Simulation summary

TASK predicts that a C dangling bond (backed by three C, a C on a Si site of the top layer) with added SH near the interface of SiO2 on the polar faces of 4H-SiC (model 4) (1.1 Å deep in 4H-SiC, interface 1, Si-face (0001) 4H-SiC/SiO2) (remark: one site in one model; one charge is only metastable; a lower structure may be missing; the passivant also bonds to other atoms; its rebonding leaves an atom further out short of a bond; its depth differs with its charge; the same calculation in HSE06 missed its lab check) has a transition level above valence band of 4H-SiC (+2/+1) of -0.43 eV and a transition level above valence band of 4H-SiC (+2/0) of -0.44 eV.